Computed values

Bi3CuSiSe7 (space group P63)
functional: N12
calculated band-gap energy: 1.05 eV

Ni$_2$CrHg$_5$O$_8$ (space group P4/mmm)
functional: HSE06
calculated band-gap energy: 0.00 eV

PdLa$_4$PS$_2$ (space group P2/m)
functional: GAM
calculated band-gap energy: 0.00 eV

BiZnSrF (space group P4/nmm)
functional: HSE06
calculated band-gap energy: 0.48 eV

AlInS$_3$ (space group P6$_3$/mmc), -2% biaxial strain in the (10-10) plane
functional: HSE06@PBE
calculated band-gap energy: 2.22 eV

Ni$_5$Co (space group Cmmm)
functional: TM
calculated band-gap energy: 0.00 eV

K2AgMnBr6 (space group C2/m), spins alternating (110) planes
functional: HSE06
calculated band-gap energy: 0.64 eV

WSn$_3$N$_6$ (space group Cmc2$_1$)
functional: GLLB-SC
calculated band-gap energy: 1.41 eV

Ag$_5$Se$_2$Cl (space group C2/m), +2.4% biaxial strain in the (001) plane
functional: r2SCAN0
calculated band-gap energy: 2.28 eV

SnCdAg$_2$TeS$_2$Se (space group Cm), +2.4% uniaxial strain along [010], other dimensions held
functional: HSE06
calculated band-gap energy: 0.80 eV

Ag$_3$TeS$_3$F (space group R3m)
functional: sX-LDA
calculated band-gap energy: 2.22 eV

Zr$_2$SnSrO$_6$ (space group R3), at 16 GPa
functional: LAK
calculated band-gap energy: 3.03 eV